DFT results

According to r2SCAN+SOC, Nb2TaAu2 in I4/mmm has a formation enthalpy of -0.2 eV per atom.